Simulation summary

Ag2CdGeO4 (space group I-4) | r2SCAN | states at the Fermi level 0.018 per eV per atom
Y4SiPSe2 (space group P2/m) | r2SCAN | nearest neighbours (Y–P) 2.82 Å | nearest neighbours (Y–Si) 2.82 Å | nearest neighbours (Y–Se) 2.96 Å
Li4Be3(PO4)3Br (space group P-43n) | r2SCAN | quadrupole coupling size (Be) 0.087 MHz | highest NQR line (Be) 0.044 MHz | field gradient Vzz (P) -0.124 ×10²¹ V/m² | field gradient's asymmetry (P) 0.00 | field gradient Vzz (O) 9.33 ×10²¹ V/m² | field gradient's asymmetry (O) 0.33
Ca2AgWO6 (space group P21/c) | r2SCAN | field gradient Vzz (W) 17.1 ×10²¹ V/m² | field gradient's asymmetry (W) 0.37
BaPdGa3 (space group Cmcm) | r2SCAN | unscreened plasma energy of free electrons 3.99 eV | least unscreened plasma energy over polarisations 3.44 eV | lowest plasmon 11.64 eV | plasmonic quality −ε1/ε2 at 633 nm 0.56 | sunlight absorbed by an opaque piece 38 % | daylight through a 10 nm film 33 %
Rh2PtCu (space group R3m) | r2SCAN | mean Bader charge (Rh) 0.00 e | mean Bader charge (Pt) -0.25 e | mean Bader charge (Cu) 0.25 e
Cs2MnGaS4 (space group Fddd) | r2SCAN+rVV10 | net magnetic moment 0.00 μB per atom
SrCdSbH (space group P3m1) | r2SCAN shifted to the HSE06 gap | refractive index at long wavelengths 3.05 | electronic permittivity 9.33 | refractive index at 589 nm 3.79 | birefringence at long wavelengths 0.337 | birefringence at 589 nm 0.716 | onset of direct absorption at 1 per μm 1.94 eV
Zr2TiNi2Pd2As4 (space group Pm) | r2SCAN | resistivity times mean free path along worst axis 252 ×10⁻¹⁶ Ω m²
TaNb2Tc3 (space group P4/mmm) | r2SCAN | nearest neighbours (Nb–Tc) 2.75 Å | nearest neighbours (Ta–Tc) 2.75 Å
Sr2Hf3O8 (space group C2/m) | r2SCAN | elastic constant (C44) 63.3 GPa | elastic constant (C55) 57.8 GPa | elastic constant (C66) 29.1 GPa | elastic constant (C15) -5.2 GPa | elastic constant (C25) -4.3 GPa | elastic constant (C35) -25.2 GPa
Ni5AlAs2 (space group Immm) | r2SCAN | field gradient Vzz (Al) 2.62 ×10²¹ V/m² | field gradient's asymmetry (Al) 0.15 | quadrupole coupling size (Al) 9.30 MHz | highest NQR line (Al) 2.78 MHz | field gradient Vzz (As) -12.0 ×10²¹ V/m² | field gradient's asymmetry (As) 0.27